DFT results

We ran HSE06 on r2SCAN geometries on a Ga atom (bonded to 4 O; 3.34 Å from the defect) at an O vacancy (charge +2; the missing O was bonded to 3 In and 1 Zn; nearest metals Zn at 1.7 Å, In at 2.2 Å, In at 2.3 Å, Ga at 3.1 Å and Ga at 3.3 Å) in glassy InGaZnO4 (remark: such values missed their lab check; a learned potential made the glass; includes a lasting rearrangement of the glass) and found that its ⁷¹Ga QCC (C_Q) is 22.1 MHz.
We ran PBEsol on r2SCAN geometries on a recoiling N atom in Si3N4 (β-Si3N4 structure, off the threefold axes, bonded to 3 Si, 182-atom cell at 0 K, kicked about 3° off [0001], 34° from pointing at a bonded neighbour, on a line that passes 0.1 Å from the N atom 2.9 Å ahead, one trajectory after a recoil of 20.6 eV) (remark: not checked against measurements) and found that its stored energy of the relaxed damage is 6.11 eV.
We ran RPBE//r2SCAN+rVV10 on the reaction O-Zr(NMe2)3* + H2O + H2O → O-Zr(NMe2)2(OH)* + HNMe2 + H2O (co-reactant's ligand exchange; following O-H* + Zr(NMe2)4 → O-Zr(NMe2)3* + HNMe2; the grafted Zr is bonded to one O and one OH of the surface) on low-cristobalite SiO2(101) with 4.9 single silanol groups per square nanometre (1.63 nm² supercell) (remark: r2SCAN+rVV10 missed its lab check on barriers; a barrierless path may exist) and found that its ΔE‡ (from the adsorbed state) is 0.30 eV, its ETS − E(separated reactants) is 0.16 eV, its Ea,rev (from adsorbed products) is 0.64 eV and its Ea,overall incl. desorption (largest energy increase from any state to a later one) is 0.30 eV.
When adsorbed AlCl on Ir(111) is calculated with rev-vdW-DF2 (remark: this method missed its lab check), the adsorption energy, with more negative values meaning stronger binding is -3.56 eV and the formation energy, ΔE_form, using solid Al, HCl gas and H2 gas as references is -3.18 eV.
We ran ωB97X-D3(BJ) on the gas-phase protolysis Ni(CH2CHCH2)Cp + HCOOH → Ni(HCOO)Cp + CH3CHCH2 (remark: spin-contaminated) and found that its entropy of activation at 298 K with respect to the free reactants (singlet channel, 1 bar standard state) is -165.9 J/(mol K) and its zero-point energy of the singlet transition state relative to the separated reactants is -10.9 kJ/mol.
When the gas-phase reaction Sc(acac)3 → Sc(acac)2 + acac (acac: acetylacetonato) is calculated with a collision-limit estimate on r2SCAN-D4//PBE0-D3(BJ) (remark: not checked against measurements; the functionals disagree widely), the log10 of an upper bound on the high-pressure rate constant in s⁻¹ at 200 °C is -26.2, the log10 of an upper bound on the high-pressure rate constant in s⁻¹ at 300 °C is -18.0 and the log10 of an upper bound on the high-pressure rate constant in s⁻¹ at 400 °C is -12.2.
When Si• with Ge, O and Si back bonds near the interface of HfO2/SiO2 on Si0.75Ge0.25(001) coherently strained to Si (0.6 Å into the Si0.75Ge0.25 from interface 1, the upper (001) face of Si0.75Ge0.25 against SiO2, total charge 0, reaction: Si-F + H2O → Si-OH + HF) is calculated with HISS (remark: one path at one site in one model; the molecule starts bonded to another atom; more than one step, with one saddle converged; not checked against measurements), the Ea,fwd is 3.43 eV.
We ran harmonic transition-state theory on r2SCAN+rVV10//rev-vdW-DF2 on the cyclo[CH2CH2CH2CH2CH](a) → cyclo[CH2CH2CH2CHCH](a) + H(a) step on an Al3Ta(110) slab with Al termination (remark: the same calculation in rev-vdW-DF2 missed its lab check on barriers) and found that its log10(kf/s⁻¹) at 200 °C is 2.5, its log10(kf/s⁻¹) at 300 °C is 4.4, its log10(kf/s⁻¹) at 400 °C is 5.7 and its 300 °C reverse rate constant per site at unit coverages, log10(k/s⁻¹) is 10.7.
We ran r2SCAN-D4//PBE0-D3(BJ) on the gas-phase reaction AlF3(SMe2) → AlF3 + Me2S (remark: this method missed its lab check) and found that its BDE at 298 K is 131.9 kJ/mol.
When the etch step (*C)3SiH + OH(g) → (*C)3Si• + H2O(g) (OH• taking H) on 4H-SiC(0001) with a monolayer of H (one on each outermost Si atom) (cell area 0.98 nm²) is calculated with HSE06-D3(BJ)//r2SCAN+rVV10 (remark: on the hexagonally stacked one of this polytype's two terraces), the calculated thin-slab energy gap before the reaction step, taking surface states into account is 3.44 eV, the slab HOMO energy vs. vacuum before the reaction step is -6.51 eV, the slab conduction band minimum (CBM) including surface states, relative to vacuum, before reaction is -3.07 eV, the calculated E_LUMO − E_HOMO of the reacted thin slab (surface states counted, any gas product removed) is 2.21 eV, the highest occupied eigenvalue of the reacted slab, referenced to the vacuum level, with no gas-phase products present is -5.64 eV and the vacuum-aligned lowest unoccupied level of the product slab, free of gaseous products is -3.43 eV.
We ran DFT (r2SCAN) on an excess Zn atom in non-crystalline ZrO2 (charge state 0, averaged over the lowest-energy site in each cell) (remark: a learned potential made the glass; charge or spin leaves the guest in some cells) and found that its QB(Zn) is 0.69 e and its net magnetic moment (spin) is 0 μB.
When nitrogen-site chlorine in aluminum nitride (AlN) (charge +1, spin 1/2, about Cs symmetry, nucleus: Cl with 4 Al at 2.28 to 2.46 Å, part of the defect, 2.46 Å from the atom with the most spin) is calculated with hybrid DFT (HSE06) (remark: the isotropic part lacks core polarization; in a test radical the isotropic part was over 25% off the all-electron value), the a_iso(³⁵Cl) is -0.45 MHz and the A_aniso(³⁵Cl) (A∥ = A_iso + 2A_aniso) is 0.16 MHz.